DFT results

| compound | symmetry | lab value | theory | remark | result |
|---|---|---|---|---|---|
| Ag2CdSiTe3Se | #8 | - | G₀W₀@r²SCAN | - | smallest direct energy gap from single-shot GW with r²SCAN orbitals and eigenvalues 1.25 eV; minimum direct gap minus fundamental gap from G0W0 on top of r2SCAN 0.00 eV |
| LiMgH3 | #161 | - | DFT-HSE06 | - | computed Eg (direct) 5.47 eV |
| (110)-oriented FeSb2 surface | #58 | - | DFT-r2SCAN | - | vacuum work function 4.60 eV |
| chalcopyrite AgAlS2 | #122 | - | r²SCAN+rVV10 | - | total magnetic moment per atom 0.00 μB per atom |
| Cu2Al2SeS3 | #5 | - | AFQMC on cohesion (with the RPA's size correction) | - | E_coh (AFQMC) 4.236 eV/atom; proportion of the cohesion energy arising from correlation effects 39 % |
| YSb3Te6 | #160 | - | GW (G₀W₀@HSE06) | - | computed E_gap 0.94 eV |
| K2B2S7 | #15 | - | diffusion Monte Carlo on cohesion (with LDA's fixed nodes, against r²SCAN) | - | DMC correction to E_coh -0.03 eV/atom |
| CoC4H2O4·3H2O | #9 | - | r²SCAN+rVV10 | the magnetic order is undecided | total magnetic moment per atom 0.15 μB per atom |
| CaAuSb | #186 | - | DFT-r2SCAN | - | density ρ 7.90 g/cm3; ΔE vs. competing phases -105 meV atom⁻¹; cohesion energy 3.61 eV/atom; N(EF) 0.02 per eV per atom |
| chalcopyrite CdSnAs2 | - | - | the relaxation of a second structure type (r²SCAN+rVV10) | - | ΔEg (DFT) for the transition to the α-NaFeO2-type phase 0.00 eV; ΔV/V0 (original phase → α-NaFeO2 type) -19.7 % |
| (100)-oriented GdTiO3 surface | #62 | - | DFT-r2SCAN | - | specific surface energy 1.33 J m⁻² |
| Ba3AlS4Cl | #62 | - | DFT-HSE06 | - | computed Eg (direct) 4.35 eV |
| TaRu3 | P-6m2 | - | r²SCAN+DMFT at 600 K with a fixed double counting, paramagnetic | - | energy gap from paramagnetic DMFT 0.0 eV; ratio of the DMFT effective mass to the band mass 1.13; DMFT local moment μ_loc (instantaneous) 1.556 μ_B; long-time μ_loc (DMFT) 0.09 μ_B |
| wurtzite GaN | - | band gap 3.4 eV (wurtzite, at Γ) | DFT-HSE06 | - | computed E_gap 3.25 eV |
| ilmenite NaSbO3 | - | - | DFT-r2SCAN | - | formation energy from the elements -1.79 eV/atom |
| KLi2(OH)3 | #11 | - | r²SCAN+rVV10 | - | density ρ 2.09 g/cm3; ΔE vs. competing phases -25 meV atom⁻¹; cohesion energy 3.82 eV/atom |